Calculated properties

Within PBE, Cl₂Li₅N (#166) (remark: without LO-TO splitting) is found to have an ω_max(Γ) of 635 1/cm.

CoFeNi₂ (#164) was studied in EAM (force field) (remark: without LO-TO splitting), where its ω_max(Γ) equals 310 1/cm.

Within CHGNet 0.3.0 (machine-learned potential), calcite-type AlBO₃ (remark: without LO-TO splitting) is found to have an ω_max(Γ) of 1113 1/cm.

Within PBEsol, a two-dimensional crystal of ordered InSe₀.₅S₀.₅ (biaxially strained in plane by -1.2%) (remark: without LO-TO splitting) is found to have an ω_max(Γ) of 281 1/cm.